Calculated properties

r2SCAN run on Na₂InAcF₈ in P2/m finished: m_e* (15° from a*) = 0.62 m0, electron effective mass along b = 0.67 m0, electron m* at 15° relative to the c axis = 0.70 m0